DFT results

BaLa2VN4 in Cmcm by r²SCAN -> mean Bader effective charge QB of Ba 1.35 e, mean Bader effective charge QB of La 1.76 e, mean Bader effective charge QB of V 1.75 e, mean Bader effective charge QB of N -1.66 e
Y2Ni4CuSb3 in P-4m2 by r²SCAN -> mean Bader effective charge QB of Y 1.74 e, mean Bader effective charge QB of Ni -0.47 e, mean Bader effective charge QB of Cu -0.21 e, mean Bader effective charge QB of Sb -0.46 e
TiRhBi in F-43m by r²SCAN -> mean Bader effective charge QB of Ti 1.43 e, mean Bader effective charge QB of Rh -1.29 e, mean Bader effective charge QB of Bi -0.14 e
K2PtBr6 in C2/m by r2SCAN+rVV10 -> mean Bader effective charge QB of K 0.87 e, mean Bader effective charge QB of Pt 0.66 e, mean Bader effective charge QB of Br -0.40 e
Zr4GaN2 in Cmcm by r²SCAN -> mean Bader effective charge QB of Zr 1.42 e, mean Bader effective charge QB of Ga -1.74 e, mean Bader effective charge QB of N -1.97 e
Sr2Eu2SnF10 in I4/mmm by r²SCAN -> mean Bader effective charge QB of Sr 1.72 e, mean Bader effective charge QB of Eu 1.75 e, mean Bader effective charge QB of Sn 1.61 e, mean Bader effective charge QB of F -0.85 e
Sc6CrTe2 in P-62m by r²SCAN -> mean Bader effective charge QB of Sc 1.14 e, mean Bader effective charge QB of Cr -3.13 e, mean Bader effective charge QB of Te -1.86 e
SrPt2ZnGa2 in P-3m1 by r²SCAN -> mean Bader effective charge QB of Sr 1.44 e, mean Bader effective charge QB of Pt -1.35 e, mean Bader effective charge QB of Zn 0.49 e, mean Bader effective charge QB of Ga 0.38 e
SrAg3Ge in P4/nmm by r²SCAN -> mean Bader effective charge QB of Sr 1.42 e, mean Bader effective charge QB of Ag -0.31 e, mean Bader effective charge QB of Ge -0.48 e
TiSn3O8 in Immm by r²SCAN -> mean Bader effective charge QB of Ti 2.41 e, mean Bader effective charge QB of Sn 2.62 e, mean Bader effective charge QB of O -1.28 e
MgIn3Sn2 in Cmmm by r²SCAN -> mean Bader effective charge QB of Mg 1.44 e, mean Bader effective charge QB of In -0.23 e, mean Bader effective charge QB of Sn -0.37 e
La6Ge2Sb3Te in C2/m by r2SCAN+rVV10 -> mean Bader effective charge QB of La 1.56 e, mean Bader effective charge QB of Ge -1.71 e, mean Bader effective charge QB of Sb -1.54 e, mean Bader effective charge QB of Te -1.30 e
BaV2O5 in Pmmn by r2SCAN+U -> mean Bader effective charge QB of Ba 1.65 e, mean Bader effective charge QB of V 2.12 e, mean Bader effective charge QB of O -1.18 e
C9H20Cl2N2O5Pt in P-1 by r2SCAN+rVV10 -> mean Bader effective charge QB of N -1.05 e, mean Bader effective charge QB of H 0.14 e, mean Bader effective charge QB of Pt 1.35 e, mean Bader effective charge QB of C 0.53 e, mean Bader effective charge QB of O -1.17 e, mean Bader effective charge QB of Cl -0.51 e
C8H16Br4S2Te in P21/c by r2SCAN+rVV10 -> mean Bader effective charge QB of C -0.05 e, mean Bader effective charge QB of H 0.06 e, mean Bader effective charge QB of Te 1.34 e, mean Bader effective charge QB of S 0.02 e, mean Bader effective charge QB of Br -0.48 e
C26H26Br2CuN6O2S2 in P-1 by r2SCAN+rVV10 -> mean Bader effective charge QB of N -1.33 e, mean Bader effective charge QB of H 0.14 e, mean Bader effective charge QB of Cu 1.18 e, mean Bader effective charge QB of C 0.27 e, mean Bader effective charge QB of O -1.23 e, mean Bader effective charge QB of S 0.10 e
V6MnSi in Pm-3 by r²SCAN -> mean Bader effective charge QB of V 0.43 e, mean Bader effective charge QB of Mn -1.11 e, mean Bader effective charge QB of Si -1.48 e
Zn2OSe in I-42d by r²SCAN -> mean Bader effective charge QB of Zn 1.06 e, mean Bader effective charge QB of O -1.26 e, mean Bader effective charge QB of Se -0.86 e
Sr6NiPt in P-31c by r²SCAN -> mean Bader effective charge QB of Sr 0.91 e, mean Bader effective charge QB of Ni -2.76 e, mean Bader effective charge QB of Pt -2.68 e
Mg5Sn6 in Immm by r²SCAN -> mean Bader effective charge QB of Mg 1.49 e, mean Bader effective charge QB of Sn -1.24 e
Y12Fe3In2 in I4/mmm by r²SCAN -> mean Bader effective charge QB of Y 1.08 e, mean Bader effective charge QB of Fe -2.33 e, mean Bader effective charge QB of In -2.45 e
nickel tetrachloroaluminate (NiAl2Cl8) in C2/c by r2SCAN+U+rVV10 -> mean Bader effective charge QB of Ni 1.18 e, mean Bader effective charge QB of Al 2.46 e, mean Bader effective charge QB of Cl -0.76 e
FeNi5Pt2 in Pbam by r²SCAN -> mean Bader effective charge QB of Fe 0.74 e, mean Bader effective charge QB of Ni 0.17 e, mean Bader effective charge QB of Pt -0.80 e
Na3GaRh2O6 in C2/m by r²SCAN -> mean Bader effective charge QB of Na 0.87 e, mean Bader effective charge QB of Ga 1.91 e, mean Bader effective charge QB of Rh 1.28 e, mean Bader effective charge QB of O -1.18 e